Computed values

CuAu-type In0.5Ga0.5P, under biaxial strain of -1% in the (001) plane | MACE-MPA-0 (machine-learned potential) | E_strained − E_unstrained 1.572 meV/atom | mean in-plane normal stress in the tension-positive convention -1.066 GPa
CdZn2SSe2 [I-4m2, no. 119] | HSE06@PBE | calculated band gap 2.08 eV